DFT results

crystal	space group	theory	result
BaTiPoO₆	P3̄1c	r2SCAN meta-GGA	conduction-band density-of-states effective mass 1.1 m₀; effective density of states in the conduction band at 300 K 3e+19 per cm³; spacing of the two lowest CBs 0.00 eV; valence-band hole effective mass 5.7 m₀; valence-band density-of-states effective mass 10 m₀; hole effective density of states (Nv) at 300 K 7.9e+20 per cm³
SrAc₂H₄S₂	I4/mmm	r2SCAN meta-GGA	conduction-band density-of-states effective mass 1.6 m₀; effective density of states in the conduction band at 300 K 5.2e+19 per cm³; spacing of the two lowest CBs 2.13 eV; valence-band hole effective mass 0.54 m₀; valence-band density-of-states effective mass 0.76 m₀; hole effective density of states (Nv) at 300 K 1.7e+19 per cm³
KCeTe4	P4/nbm	r²SCAN+rVV10	conduction-band density-of-states effective mass 5.3 m₀; effective density of states in the conduction band at 300 K 3.1e+20 per cm³; separation between the lowest conduction band and the next one of the same spin 0.00 eV; exchange splitting between the conduction band minima of the two spin channels 0.12 eV; valence-band hole effective mass 1.6 m₀; valence-band density-of-states effective mass 2.2 m₀
BaMgAsF	P4/nmm	r2SCAN meta-GGA	conduction-band density-of-states effective mass 0.49 m₀; effective density of states in the conduction band at 300 K 8.6e+18 per cm³; spacing of the two lowest CBs 0.60 eV; valence-band hole effective mass 0.80 m₀; valence-band density-of-states effective mass 4.3 m₀; hole effective density of states (Nv) at 300 K 2.2e+20 per cm³
Zr₂I₃Br₃	P6̄2m	r²SCAN+rVV10	conduction-band density-of-states effective mass 3.1 m₀; effective density of states in the conduction band at 300 K 1.4e+20 per cm³; spacing of the two lowest CBs 0.19 eV; valence-band hole effective mass 0.31 m₀; valence-band density-of-states effective mass 2.8 m₀; hole effective density of states (Nv) at 300 K 1.1e+20 per cm³
PmTb₃S₆	P2₁/m	r2SCAN meta-GGA	conduction-band density-of-states effective mass 0.88 m₀; effective density of states in the conduction band at 300 K 2.1e+19 per cm³; spacing of the two lowest CBs 0.58 eV; valence-band hole effective mass 0.75 m₀; valence-band density-of-states effective mass 1.0 m₀; hole effective density of states (Nv) at 300 K 2.6e+19 per cm³
KTl₂V₃F₁₂	R3̄m	r²SCAN+U	conduction-band density-of-states effective mass 4.6 m₀; effective density of states in the conduction band at 300 K 2.4e+20 per cm³; separation between the lowest conduction band and the next one of the same spin 0.18 eV; exchange splitting between the conduction band minima of the two spin channels 1.33 eV; valence-band hole effective mass 6.0 m₀; valence-band density-of-states effective mass 4.9 m₀
La₂OS₂	Cmc2₁	r2SCAN meta-GGA	conduction-band density-of-states effective mass 0.70 m₀; effective density of states in the conduction band at 300 K 1.5e+19 per cm³; spacing of the two lowest CBs 0.76 eV; valence-band hole effective mass 2.3 m₀; valence-band density-of-states effective mass 6.8 m₀; hole effective density of states (Nv) at 300 K 4.5e+20 per cm³
NaSb₂	C2/m	r²SCAN+rVV10	conduction-band density-of-states effective mass 0.30 m₀; effective density of states in the conduction band at 300 K 4.1e+18 per cm³; spacing of the two lowest CBs 0.94 eV; valence-band hole effective mass 0.24 m₀; valence-band density-of-states effective mass 0.33 m₀; hole effective density of states (Nv) at 300 K 4.8e+18 per cm³
FrAmBr₆	R3̄m	r²SCAN+rVV10	conduction-band density-of-states effective mass 2.8 m₀; effective density of states in the conduction band at 300 K 1.2e+20 per cm³; separation between the lowest conduction band and the next one of the same spin 0.09 eV; valence-band hole effective mass 1.6 m₀; valence-band density-of-states effective mass 2.0 m₀; hole effective density of states (Nv) at 300 K 7.2e+19 per cm³
CsLa(CO₃)₂	C2/c	r2SCAN meta-GGA	conduction-band density-of-states effective mass 2.5 m₀; effective density of states in the conduction band at 300 K 9.9e+19 per cm³; spacing of the two lowest CBs 0.12 eV; valence-band hole effective mass 6.8 m₀; valence-band density-of-states effective mass 8.1 m₀; hole effective density of states (Nv) at 300 K 5.8e+20 per cm³
Ca₄SbI₅	C2/m	r²SCAN+rVV10	conduction-band density-of-states effective mass 0.74 m₀; effective density of states in the conduction band at 300 K 1.6e+19 per cm³; spacing of the two lowest CBs 0.56 eV; valence-band hole effective mass 0.78 m₀; valence-band density-of-states effective mass 1.7 m₀; hole effective density of states (Nv) at 300 K 5.6e+19 per cm³
Cs₄AuI₂Cl	P2/m	r²SCAN+rVV10	conduction-band density-of-states effective mass 1.2 m₀; effective density of states in the conduction band at 300 K 3.3e+19 per cm³; spacing of the two lowest CBs 0.30 eV; valence-band hole effective mass 3.1 m₀; valence-band density-of-states effective mass 3.2 m₀; hole effective density of states (Nv) at 300 K 1.4e+20 per cm³
La₂CoSnO₆	C2/m	r²SCAN+U	conduction-band density-of-states effective mass 18 m₀; effective density of states in the conduction band at 300 K 1.9e+21 per cm³; separation between the lowest conduction band and the next one of the same spin 0.07 eV; valence-band hole effective mass 2.5 m₀; valence-band density-of-states effective mass 2.9 m₀; hole effective density of states (Nv) at 300 K 1.2e+20 per cm³
CsRb₂YBr₆	P2₁/c	r²SCAN+rVV10	conduction-band density-of-states effective mass 2.7 m₀; effective density of states in the conduction band at 300 K 1.1e+20 per cm³; spacing of the two lowest CBs 0.00 eV; valence-band hole effective mass 9.0 m₀; valence-band density-of-states effective mass 13 m₀; hole effective density of states (Nv) at 300 K 1.2e+21 per cm³
Na10O3Br4	I4/mmm	r2SCAN meta-GGA	conduction-band density-of-states effective mass 0.34 m₀; effective density of states in the conduction band at 300 K 4.9e+18 per cm³; spacing of the two lowest CBs 0.66 eV; valence-band hole effective mass 7.1 m₀; valence-band density-of-states effective mass 8.2 m₀; hole effective density of states (Nv) at 300 K 5.9e+20 per cm³